Calculated properties

compound; system; method; remark; Zr 3d5/2 XPS binding energy referred to the vacuum level of the surface before adsorption and calibrated to a single measured peak [eV]
hydroxylated monoclinic ZrO2(-111), with 4.5 bridging OH per nm²; "surface Zr atom (bonded to 6 O, and to B of the adsorbate; 1.5 Å below the adsorbate-free surface's top heavy atom) beside reacted B2H6 (rearranged), coverage 0.75 per nm²"; r²SCAN ΔSCF on r²SCAN+rVV10 geometries; "its lab check passed, but had no case like this; its calibration, in a metal, may not carry over; other products may be lower; less sure for a transition metal in a compound"; 186.39